Computed values

Crystal	Space group	Theory	Remark	Harmonic mean of the directional hole effective masses [m_0]
Rb2KInIBr3	Pm, #6	PBEsol	doubtful	1.712